Calculated properties

formula & symmetry & system & functional & remark & result \\
\hline
Pt2Au intermetallic & I4/mmm & (110) surface plane, 9.9 Å film & HSEsol & doubtful: it includes the strain energy of another functional's geometry & surface energy γ 1.96 J m⁻² \\
MoIr5 intermetallic & C2/m & (110) surface plane, 10.4 Å film & DFT-PBEsol & - & DOS within ~0.2 eV of EF 1.041 states/eV per atom \\
lithium beryllium nitride LiBeN & P21/c & (001) surface plane, 4.7 Å film & N12 & - & electron affinity χ 3.54 eV \\
PbZrO3 & Pbam & Sb substituting for Pb (8-fold site), 1 in 8 & DFT (r2SCAN) & - & unit cell dimension a 5.901 Å; unit-cell parameter b 11.77 Å; c lattice constant 8.247 Å; average nearest-neighbor distance at the 8-coordinate dopant site 2.815 Å; ΔV_atom/V_atom -0.426 % \\
BaCu2In & P63/mmc & (10-10) surface, 7.8 Å film & DFT (r2SCAN) & - & workfunction 2.91 eV \\
GaAl4As2Sb3 & I-4m2 & (100) surface, 6.3 Å film & HISS & - & computed bandgap energy 0.68 eV \\
Ag5Cu4 & P31m & (10-10) surface, 4.1 Å film & DFT (r2SCAN) & doubtful & DOS within ~0.2 eV of EF 0.367 states/eV per atom \\
NbSn2Te3SSe2 & Cm & - & DFT (r2SCAN) & - & DOS within ~0.4 eV of EF 0.317 states/eV per atom \\
In2Ga2AsSb3 & Amm2 & neutral In-on-As antisite, 32-atom cell & hybrid DFT (HSE06) & - & computed electronic gap between occupied and empty levels 0.000 eV \\
vanadium tungsten nitride VWN2 & P3m1 & - & r²SCAN+rVV10 & - & DOS within ~0.4 eV of EF 0.422 states/eV per atom \\
In3AsS3 & Cm & (010) surface, 10.1 Å film & DFT (r2SCAN) & - & ionization energy 5.86 eV \\
Mg2Pd3Sn intermetallic & P-3m1 & (10-10) surface plane, 7.8 Å film & hybrid DFT (HSE06) & - & workfunction 3.84 eV \\
ordered Sc0.5In0.25Al0.25N(110) slab & P4/mmm & 11.1 Å film & DFT-PBEsol & - & computed minimum vertical band gap 0.492 eV \\
Ga3AlP3Sb & R3m & neutral Sb vacancy, 32-atom cell, from the pure elements & rSCAN & doubtful: it includes the strain energy of another functional's geometry & defect formation energy 2.16 eV \\
IrRh intermetallic & Pmmn & (110) surface plane, 8.8 Å film & DFT (LDA) & - & computed bandgap energy 0.00 eV \\
lanthanum tantalum nitride La3Ta2N6 & - & film, in (101) orientation,, about 12 Å thick & DFT (r2SCAN) & - & workfunction 2.44 eV \\